Computed values

Within MACE-MPA-0 (machine-learned potential), Fe9PtSn2 in Cmmm (+2.4% uniaxial strain along [100]) is found to have an energy difference ΔE with respect to the unstrained lattice of 3.623 meV atom⁻¹ and an axial stress under uniaxial loading (tensile positive) of 3.274 GPa.
Within non-SCC DFTB (tight binding), orthorhombic tridymite (silicon(IV) oxide) in C222_1 (+3% biaxial strain in the (100) plane, other dimensions held) is found to have an energy difference ΔE with respect to the unstrained lattice of 8.477 meV atom⁻¹ and a half-trace of the in-plane stress tensor (compression negative) of 3.213 GPa.
PbSbAsO6 in P312 (+2% biaxial strain in the (0001) plane) was studied in WC, where its energy difference ΔE with respect to the unstrained lattice equals 9.528 meV atom⁻¹ and its half-trace of the in-plane stress tensor (compression negative) equals 5.422 GPa.
Within PET-OMat-S+D3(BJ) (machine-learned potential), BST 50/50 in R3m (-2% biaxial strain in the (0001) plane) is found to have an energy difference ΔE with respect to the unstrained lattice of 10.86 meV atom⁻¹ and a half-trace of the in-plane stress tensor (compression negative) of -7.224 GPa.
Bi2Sb4Se2Te7 in Cm (-1.5% biaxial strain in the (100) plane) was studied in PBE+D3(BJ), where its energy difference ΔE with respect to the unstrained lattice equals 3.692 meV atom⁻¹ and its half-trace of the in-plane stress tensor (compression negative) equals -1.306 GPa.
Within DFT (PBE), ordered Mg0.5Cd0.5Te in P-4m2 (-2.4% uniaxial strain along [001]) (remark: doubtful: it includes the strain energy of another functional's geometry) is found to have an energy difference ΔE with respect to the unstrained lattice of 2.948 meV atom⁻¹.
Within SevenNet-l3i5 (machine-learned potential), SnGeSeTe in Amm2 (-0.75% biaxial strain in the (001) plane) is found to have an energy difference ΔE with respect to the unstrained lattice of 1.187 meV atom⁻¹ and a half-trace of the in-plane stress tensor (compression negative) of -0.903 GPa.
cadmium monoantimonide in Pbca (+1.5% biaxial strain in the (001) plane, other dimensions held) was studied in DFT (LDA), where its energy difference ΔE with respect to the unstrained lattice equals 4.142 meV atom⁻¹ and its half-trace of the in-plane stress tensor (compression negative) equals 1.724 GPa.
Al7InN4P4 in Cm (+1% biaxial strain in the (010) plane) was studied in PET-MAD-S 1.6 (machine-learned potential), where its energy difference ΔE with respect to the unstrained lattice equals 2.423 meV atom⁻¹ and its half-trace of the in-plane stress tensor (compression negative) equals 2.493 GPa.
hexagonal diamond elemental silicon (+1% uniaxial strain along [1-100]) was studied in PET-OMat-S (machine-learned potential), where its energy difference ΔE with respect to the unstrained lattice equals 1.094 meV atom⁻¹ and its axial stress under uniaxial loading (tensile positive) equals 1.678 GPa.
Ba2LaNbO6 in C2/m (-2.4% biaxial strain in the (010) plane, other dimensions held) was studied in DFT (PBEsol), where its energy difference ΔE with respect to the unstrained lattice equals 19.08 meV atom⁻¹ and its half-trace of the in-plane stress tensor (compression negative) equals -8.549 GPa.
Within MACE-MPA-0 (machine-learned potential), TiNb3Co4 in P4/mmm (-2% biaxial strain in the (001) plane) (remark: doubtful: it relaxed to a cell whose proportions differ from the given one's by over 8%) is found to have an energy difference ΔE with respect to the unstrained lattice of 7.945 meV atom⁻¹ and a half-trace of the in-plane stress tensor (compression negative) of -3.817 GPa.
B4P2AsSb in Pmm2 (+2% uniaxial strain along [001]) was studied in DFT (PBEsol), where its energy difference ΔE with respect to the unstrained lattice equals 4.149 meV atom⁻¹ and its axial stress under uniaxial loading (tensile positive) equals 5.028 GPa.
trigonal tellurium in P3_121 (+0.75% biaxial strain in the (10-10) plane) was studied in DFT (PBEsol), where its energy difference ΔE with respect to the unstrained lattice equals 0.753 meV atom⁻¹ and its half-trace of the in-plane stress tensor (compression negative) equals 0.483 GPa.
Within SevenNet-0 (machine-learned potential), an isolated sheet of cadmium diiodide (-1% biaxial strain in its plane) is found to have an energy difference ΔE with respect to the unstrained lattice of 1.019 meV atom⁻¹ and an average in-plane stress (tensile positive) of -0.307 N/m.
CuSnO2 in P4mm (+3% biaxial strain in the (001) plane, other dimensions held) was studied in DFT (LDA), where its energy difference ΔE with respect to the unstrained lattice equals 22.12 meV atom⁻¹ and its half-trace of the in-plane stress tensor (compression negative) equals 7.256 GPa.
YSc2N3 in P-3m1 (-0.8% uniaxial strain along [1-100]) was studied in DFT (PBEsol), where its energy difference ΔE with respect to the unstrained lattice equals 0.852 meV atom⁻¹ and its axial stress under uniaxial loading (tensile positive) equals -2.783 GPa.
Within MACE-MPA-0+D3(BJ) (machine-learned potential), Ba2SrTi3O9 in Amm2 (-2.4% biaxial strain in the (001) plane) is found to have an energy difference ΔE with respect to the unstrained lattice of 17.13 meV atom⁻¹ and a half-trace of the in-plane stress tensor (compression negative) of -9.370 GPa.
Within PET-OMat-S (machine-learned potential), TaVCN in P31m (-1.5% uniaxial strain along [11-20]) is found to have an energy difference ΔE with respect to the unstrained lattice of 3.763 meV atom⁻¹ and an axial stress under uniaxial loading (tensile positive) of -8.040 GPa.
Within DFT (LDA), ordered Ga0.75Al0.25As in P3m1 (+3.6% uniaxial strain along [0001]) is found to have an energy difference ΔE with respect to the unstrained lattice of 12.91 meV atom⁻¹ and an axial stress under uniaxial loading (tensile positive) of 5.094 GPa.
Within PET-OMAD-S (machine-learned potential), ZrTi2Zn2Sn2 in Fmmm (-2% biaxial strain in the (010) plane) is found to have an energy difference ΔE with respect to the unstrained lattice of 11.48 meV atom⁻¹ and a half-trace of the in-plane stress tensor (compression negative) of -5.322 GPa.
Within DFT (PBE), La2YLuO6 in Pm (-2% uniaxial strain along [001]) is found to have an energy difference ΔE with respect to the unstrained lattice of 1.038 meV atom⁻¹ and an axial stress under uniaxial loading (tensile positive) of -1.379 GPa.
MnSnSe3 in R3 (-1% uniaxial strain along [0001]) was studied in MACE-MPA-0 (machine-learned potential), where its energy difference ΔE with respect to the unstrained lattice equals 0.361 meV atom⁻¹ and its axial stress under uniaxial loading (tensile positive) equals -0.480 GPa.
KLaTi2O6 in Amm2 (+1% biaxial strain in the (001) plane) was studied in PBEsol+U, where its energy difference ΔE with respect to the unstrained lattice equals 2.589 meV atom⁻¹ and its half-trace of the in-plane stress tensor (compression negative) equals 3.656 GPa.